Computed values

Formula & Case & Theory & Remark & Result \\
\hline
gas-phase reaction Mo(MeCp)(CO)(NO) + cyclo[NHSiH2NHSiH2] → MoH(cyclo[NSiH2NHSiH2])(MeCp)(CO)(NO) & second reactant: a molecular model of a silazane ring of two Si; surface modeled: silicon nitride & ωB97X-D3(BJ) & a structure keeps a stray imaginary mode & reacting H-N bond distance in reactant 2 1.00 Å; H–N Mayer bond order in the second reactant (reacting bond) 0.96 \\
bare Mo(110) & O atom (in C5H13O2Si; bonded to C and Si, and to 2 Mo of the surface) of reacted Si(nPr)(OMe)3 (split into C5H13O2Si (on Mo) and CH3O (on Mo)), coverage 0.65 per nm² & r²SCAN ΔSCF on r²SCAN+rVV10 geometries & its lab check passed, but had no case like this; other products may be lower & oxygen 1s electron binding energy below the Fermi level after calibration against a single experimental peak 532.85 eV \\